Calculated properties

| Formula | Space group | Case | Method | Remark | Result |
|---|---|---|---|---|---|
| Ca3Ga2P4 | C2/c | substitutional Si on the Ga site, Δμ at the growth limit of lowest defect ΔH_f | r²SCAN with HSE06 band edges | - | E_form at the VBM (q = +1) -0.16 eV |
| BaLaAgTe3(130) surface | Cmcm | Ag termination above BaTe | r²SCAN+rVV10 | - | change in distance of the outermost Ag atoms from the slab midplane on relaxation -0.53 Å |
| BaSr3Ti4O12 | P4/mmm | (101) surface, ending in half a plane of BaO over TiO2, from the bulk band edges | DFT-r2SCAN | - | IP 4.9 eV |
| monticellite (calcium magnesium orthosilicate) | - | (100) surface, Ca termination above 2 O | DFT-r2SCAN | - | occupied surface-state energy referenced to the valence band top 0.25 eV; tensile surface stress τ averaged over in-plane directions -0.9 N/m |
| α-terbium sesquisulfide | - | substitutional N on the S site, 4c position, (x, y, z) = (0.12, 0.25, 0.94), growth chemical potentials minimizing the defect's E_form | r²SCAN with HSE06 band edges | - | E_form at the VBM (q = +1) 1.11 eV; E_form at the VBM (q = -1) 2.81 eV |
| Ba2GeP2 | P21/c | Ge vacancy | r²SCAN+rVV10 with HSE06 band edges | - | zero-phonon line energy E_ZPL for capture of an electron by the defect with charge +2 0.47 eV; reorganisation energy λ for electron capture by a centre of charge +2 0.32 eV |
| Mn2CoAl2B2 | Cmmm | - | DFT-r2SCAN | - | enthalpy of formation -0.4 eV per atom |
| IrTeSe4 | C2/m | - | r²SCAN+rVV10 | - | energy per unit area required to peel a layer from the bulk 23.1 meV Å⁻²; E_exfoliation 99 meV/atom; monolayer DOS at E_F 0.67 per eV per atom; Φ_monolayer 5.11 eV; vertical distance between the top and bottom atoms of a layer 3.04 Å |
| ZnAl10O16 | R3m | substitutional Si on the Al site, position 3a, x/a = 0, y/b = 0, z/c = 0.31 | DD-RSH-CAM | further charges may be stable | (1+/0) donor level above the valence band 8.14 eV; donor ionization energy (1+/0) 0.36 eV |
| dicopper oxide | Pn-3m | O vacancy neighboring H at an interstitial site | DFT-HSE06 | the host may rearrange around H_i(-1) | complex binding energy for (V(O)-H(i))^1- formed from V(O)^0 + H(i)^1- (positive means attraction) 0.63 eV |
| iridium triarsenide(110) surface | Im-3 | 2 As termination above Ir2As2, from the bulk band edges | DFT-r2SCAN | - | IP 4.6 eV |
| aluminum orthovanadate(010) surface | P-1 | O termination above AlO (out of Al2VO2), V, O, O and O, from the bulk band edges | DFT-r2SCAN | - | IP 8.3 eV |
| bixbyite indium sesquioxide | Ia-3 | substitutional Mo on the In site neighboring substitutional Zn on the In site | DFT-HSE06 | at or just beyond a band edge in HSE06 | (1+/0) donor level above the valence band 2.76 eV; donor ionization energy (1+/0) -0.16 eV |
| LuCuS2(10-12) surface | P3m1 | S termination above Cu, from the bulk band edges | DFT-HSE06 | - | IP 5.5 eV |
| La2RhIn8(001) surface | P4/mmm | LaIn termination above 2 In | DFT-r2SCAN | - | WF 3.2 eV |
| LaZn3As3 | Pnma | antisite As on the Zn sublattice, 4c position, (x, y, z) = (0.05, 0.25, 0.77), growth chemical potentials minimizing the defect's E_form | r²SCAN with HSE06 band edges | further charges may be stable | defect formation enthalpy with the Fermi energy at midgap 1.51 eV |
| tungsten sulfide selenide | P-3m1 | substitutional N on the S site, Δμ at the growth limit of lowest defect ΔH_f | r²SCAN+rVV10 with HSE06 band edges | - | defect formation enthalpy with the Fermi energy at midgap 1.13 eV |
| Ca5Bi3F | I4/mcm | Li on Ca's site, site 16l at 0.15 0.65 0.14 | r²SCAN+rVV10 with HSE06 band edges | - | acceptor ionization energy (0/1−) 0.01 eV; (0/1−) acceptor level below the conduction band 0.42 eV |
| CaBiCuSe3(100) surface | P2_1/m | Cu termination above Se | r²SCAN+rVV10 | - | lowest empty surface level below the bottom of the conduction band 0.11 eV; tensile surface stress τ averaged over in-plane directions 0.9 N/m |
| MoSe0.5Te1.5 | P6_3/mmc | substitutionally disordered alloy | DFT-HSE06 | - | calculated band gap with SOC 1.26 eV; calculated direct band gap 1.49 eV; calculated band-gap bowing -0.07 eV |
| Ta5Se8 | C2/m | (20-1) surface, ending in half a plane of Ta over Se | DFT-r2SCAN | - | atom-projected moment m of the Ta atoms closest to the surface 0.01 μB |
| orthorhombic lanthanum gallium oxide | Pnma | O vacancy, 8d site (0.23, 0.54, 0.73) | r²SCAN with HSE06 band edges | further charges may be stable | no. of unpaired electrons for defect charge +2 0.00; no. of unpaired electrons for defect charge +1 1; no. of unpaired electrons for defect charge 0 0.00; no. of unpaired electrons for defect charge -2 0.00 |
| CaPtSi | P213 | Pt and Si on each other's sites, charge: 0 | DFT-r2SCAN | - | formation energy of a close antisite pair 2.47 eV |
| Ag2GeS3(010) surface | Cmc2_1 | Ag2S termination above Ge | DFT-r2SCAN | - | specific surface energy 0.3 J m⁻² |